Computed values

formula & symmetry & case & theory & remark & result \\
\hline
ScTaC2 & R3m & - & DFT-PBEsol & - & minimum optical phonon frequency ω$_{min}$ at the Γ point (imaginary modes negative) 117.7 cm⁻¹ \\
S3 Sn2 Te3 Zr1 & P3m1 & - & HSE12s & - & calculated band gap E$_{g}$ 0.00 eV \\
Ga3Al2AsN2P2 & Cm & - & HISS+SOC & - & calculated minimum direct energy gap 0.651 eV \\
Bi1 Ti1 Zn1 & I4/mmm & +5.4% [110]/[001] shear strain & DFT-r2SCAN & without LO-TO splitting & highest phonon wavenumber at q = 0 (without LO–TO splitting) 267 cm⁻¹ \\